First-principles data

Calculations on Ca2CuO2F2 [I4/mmm] with DFT-r2SCAN yield an average volume per atom of 12.4 Å³ per atom.
Calculations on Cs2PbSnI6 [R3] with DFT-HSE06 yield an average volume per atom of 54.5 Å³ per atom.
Calculations on LaAuGa [P6_3/mmc] (treated as non-magnetic) with DFT-r2SCAN yield an average volume per atom of 23.6 Å³ per atom.
Calculations on NaNiOsO4 [P2/c] with r2SCAN+U yield an average volume per atom of 12.3 Å³ per atom.
Calculations on LuHf2CN [P3m1] with DFT-r2SCAN yield an average volume per atom of 15.2 Å³ per atom.
Calculations on GdBi2O4(IO3) [Cm] with r2SCAN+rVV10 yield an average volume per atom of 15.6 Å³ per atom.
Calculations on Gd2ZnS4 [P2_1] with DFT-PBE yield an average volume per atom of 22.1 Å³ per atom.
With r2SCAN+D4, we obtain for CNSF3 [Cmc21] an average volume per atom of 15.6 Å³ per atom.